Calculated properties

formula & symmetry & system & theory & result & measured \\
\hline
CaLaS2 & P4/mmm & - & DFT (LDA) & lowest optical phonon at the zone centre (negative if imaginary) 111.0 cm⁻¹ & - \\
SnB2TiS6 & R-3 & +1% biaxial strain in the (0001) plane, other dimensions held & DFT-HSE06 & lowest optical phonon at the zone centre (negative if imaginary) -34.39 cm⁻¹ & - \\
Cu$_{2}$CdTiS$_{4}$ & I-42m & - & N12 & lowest optical phonon at the zone centre (negative if imaginary) 65.42 cm⁻¹ & - \\
SiGe & P-6m2 & [0001]–[11-20] shear strain: +2.4% & DFT-HSE06 & lowest optical phonon at the zone centre (negative if imaginary) 67.11 cm⁻¹ & - \\
Cs$_{2}$TlCl$_{5}$ & I4mm & - & r²SCAN+D4 & lowest optical phonon at the zone centre (negative if imaginary) 27.63 cm⁻¹; mean electronic relative permittivity 2.732; long-wavelength refractive index (mean over directions) 1.653 & - \\
Cr$_{2}$InB & P6$_{3}$/mmc & - & DFT-PBEsol & lowest optical phonon at the zone centre (negative if imaginary) 71.41 cm⁻¹ & - \\
MoRh$_{2}$ & Immm & - & DFT-PBEsol & lowest optical phonon at the zone centre (negative if imaginary) 142.8 cm⁻¹; electron-phonon coupling constant λ 0.801; electrons' mean free path at 300 K 3.945 nm & - \\
Sc$_{4}$As$_{3}$S & Cmmm & +1% (001) biaxial strain & DFT-r2SCAN & lowest optical phonon at the zone centre (negative if imaginary) 115.2 cm⁻¹ & - \\
beta-oxalic acid (C$_{2}$H$_{2}$O$_{4}$) & - & at 4 gigapascals & MACE-MPA-0+D3(BJ) (machine-learned potential) & lowest optical phonon at the zone centre (negative if imaginary) 25.96 cm⁻¹ & - \\
PdSn2 & Fm-3m & -3% uniaxial strain along [001] & DFT-HSE06 & lowest optical phonon at the zone centre (negative if imaginary) 123.6 cm⁻¹ & - \\
CrC & Fm-3m & +1.6% biaxial strain in the (110) plane, other dimensions held & PET-OMat-S (machine-learned potential) & lowest optical phonon at the zone centre (negative if imaginary) 352.6 cm⁻¹ & - \\
BaCaCu$_{2}$Ag$_{2}$ & P-3m1 & - & DFT-HSE06 & lowest optical phonon at the zone centre (negative if imaginary) 59.38 cm⁻¹ & - \\
zinc-blende MgSe & F-43m & +2.4% biaxial strain in the (111) plane & DFT (LDA) & lowest optical phonon at the zone centre (negative if imaginary) 266.6 cm⁻¹; mean electronic relative permittivity 4.843; long-wavelength refractive index (mean over directions) 2.201; birefringence (extraordinary less ordinary index) -0.007 & unstrained MgSe (halite type, Fm-3m): refractive index = 2.48 (at 589 nm); unstrained MgSe (rock-salt, Fm-3m): electronic permittivity = 5.95 \\
Ni$_{2}$PdIn & P4/mmm & lattice fixed to that of Ni$_{2}$AuIn & DFT-r2SCAN & lowest optical phonon at the zone centre (negative if imaginary) 93.66 cm⁻¹ & - \\
BeIn$_{2}$SnAs$_{2}$P$_{2}$ & C2 & at 3 gigapascals & PET-OMat-S (machine-learned potential) & lowest optical phonon at the zone centre (negative if imaginary) 64.84 cm⁻¹ & - \\
Ag2Sc2S3Se & C2 & +2% biaxial strain in the (001) plane, other dimensions held & DFT-PBEsol & lowest optical phonon at the zone centre (negative if imaginary) 31.12 cm⁻¹; mean electronic relative permittivity 6.967; long-wavelength refractive index (mean over directions) 2.639 & - \\